Computed values

crystal & system & theory & remark & result \\
\hline
thermal ALD of Rh on Rh(100) using Rh(CH2CHCH2)(CO)2 and H2O & doses: 10 Pa for 2 s then 100 Pa for 10 s, with 5 s purges & a mean-field microkinetic model on RPBE//rev-vdW-DF2 (worse than guessing on published processes) & this model missed its lab check; the model has no sink for the precursor's carbon, so any that stays limits growth; saturation is unsure, as dense layers rebuild the surface; no growth of Rh, with solid C favoured; that may be false, as this functional puts deposition too far uphill & net number of Rh atoms deposited per unit area per cycle at 100 °C 0.00 atoms/nm²; net number of Rh atoms deposited per unit area per cycle at 200 °C 0.029 atoms/nm² \\
thermal ALD of RhAl on Al/Rh-terminated RhAl(110) from Rh(acac)3, then Al(N(CH3)2)3, then H2 & doses: 10 Pa for 2 s then 100 Pa for 10 s then 100 Pa for 10 s, with 5 s purges, acac: acetylacetonate & a mean-field microkinetic model on optB88-vdW//rev-vdW-DF2 (worse than guessing on published processes) & this model missed its lab check; the model has no sink for the precursor's carbon, so any that stays limits growth; the cycles deposit an excess of the co-reactant's metal, with solid Al2O3 favoured & net number of Rh atoms deposited per unit area per cycle at 400 °C 0.081 atoms/nm² \\